First-principles data

Crystal  Space group  System  Functional  Remark  Result
LiRuAlSi  F-43m, cubic  -  r2SCAN  -  net magnetic moment 0.00 μB/atom
Bi$_2$PTeI  R3m, rhombohedral  (11-20) face  r²SCAN+rVV10  -  surface energy 0.47 J/m2
Cs3AlBi2  P21/c  -  r²SCAN+rVV10  -  density 4.94 g/cm³; energy above competing phases 29 meV/atom; cohesive energy 2.34 eV/atom
CuB3SeS3  C2/m, monoclinic  -  r2SCAN  -  energy above competing phases 64 meV/atom
magnesium polonide  F-43m, cubic  temperature: 300, mass of: Mg, mass: 209.0  Boltzmann equation in r²SCAN, with Mg's mass set to 209  -  mean lattice thermal conductivity at 300 K by the Boltzmann equation in r2SCAN, with one element's mass changed 4.93 W/(m K); lattice thermal conductivity in its best direction at 300 K by the Boltzmann equation in r2SCAN, with one element's mass changed 4.93 W/(m K); lattice thermal conductivity in its worst direction at 300 K by the Boltzmann equation in r2SCAN, with one element's mass changed 4.93 W/(m K); ratio of the best direction's lattice thermal conductivity to the worst's at 300 K by the Boltzmann equation in r2SCAN, with one element's mass changed 1.00; mean lattice thermal conductivity with one isotope of each element at 300 K by the Boltzmann equation in r2SCAN, with one element's mass changed 5.09 W/(m K); mean width of the phonons, as a share of their frequency, at 300 K by the Boltzmann equation in r2SCAN, with one element's mass changed 1.92 %
WC-type tantalum arsenide  -  -  r2SCAN  -  density 12.24 g/cm³; energy above competing phases -53 meV/atom; cohesive energy 6.05 eV/atom; states at Fermi level 0.14 per eV per atom
B$_2$PS  P-3m1, trigonal  -  r2SCAN  -  density 2.67 g/cm³; energy above competing phases 75 meV/atom; cohesive energy 5.09 eV/atom
NiPdSi2  Pmc21  -  r²SCAN, for the best-conducting or the mean polarisation  above a zero of ε1 at 1.44 eV that is too damped to count  energy of the lowest plasmon for the best-conducting or the mean polarisation 20.20 eV
Mg$_3$Ga$_2$P$_4$  I-42m, tetragonal  -  r2SCAN  -  bulk modulus 67 GPa
CuPtGe$_2$O$_7$  Cmmm, orthorhombic  -  r²SCAN+U  -  largest atomic moment 0.60 μB; magnetisation 0.00 T; lead of parallel spins over the best other order -77 meV per magnetic atom
NOF3  Cc  -  r²SCAN+rVV10  -  net magnetic moment 0.00 μB/atom
Cs2Cd2InAlTe6  C2/c  temperature: 300  r2SCAN  -  lattice thermal conductivity along c at 300 K by the Boltzmann equation in r2SCAN 0.19 W/(m K)
Ba$_2$FeWO$_6$  I4/mmm, tetragonal  -  r²SCAN+U  -  density 7.43 g/cm³; energy above competing phases -37 meV/atom
CuAu$_3$Ga$_2$Al$_2$Te$_8$  P-4, tetragonal  -  r2SCAN  -  volume 29.3 Å³/atom
CuBe$_2$AlO$_4$  P-3m1, trigonal  temperature: 300  r²SCAN+U  -  lattice thermal conductivity in its best direction at 300 K by the Boltzmann equation in r2SCAN+U 102.89 W/(m K); mean lattice thermal conductivity with one isotope of each element at 300 K by the Boltzmann equation in r2SCAN+U 89.20 W/(m K); share of the heat-carrying phonons' scattering that is by four-phonon collisions at 300 K by the Boltzmann equation in r2SCAN+U 5.6 %; free path beyond which half of the heat is carried at 300 K by the Boltzmann equation in r2SCAN+U 54.6 nm; lattice thermal conductivity along a at 300 K by the Boltzmann equation in r2SCAN+U 102.89 W/(m K); lattice thermal conductivity along b at 300 K by the Boltzmann equation in r2SCAN+U 102.89 W/(m K)
Cs$_2$NaLiHfO$_4$  P-1, triclinic  (010) face  r2SCAN  -  surface energy 0.29 J/m2
LiAgGe  P6$_3$/mmc, hexagonal  -  PBEsol  -  volume 16.4 Å³/atom
MgRh$_2$PdBi$_2$  Cmmm, orthorhombic  (201) face  r2SCAN  -  surface energy 0.77 J/m2
AgMgF$_5$  P-1, triclinic  -  HSE06 with independent particles  -  Abbe number on HSE06's bands 12.7; electronic permittivity by independent particles on HSE06's bands 2.72; absorption coefficient at 193 nm on HSE06's bands 89.75 per μm
SrHo$_2$Te$_3$  P-3m1, trigonal  -  r2SCAN  4f moments left out  net magnetic moment 0.00 μB/atom
CaHfNi$_2$Sb$_2$  P-4m2, tetragonal  -  r2SCAN  -  calculated band gap 0.45 eV
BaMgCdBiSb  P3m1, trigonal  -  r2SCAN  -  formation energy -0.76 eV/atom
Ni$_2$Pd$_3$O$_8$  R-3m, rhombohedral  -  r²SCAN+U  -  density 6.15 g/cm³; energy above competing phases 26 meV/atom
SmNi2Si2  I4/mmm  (104) surface, no spin  PBEsol  -  surface energy 1.75 J/m2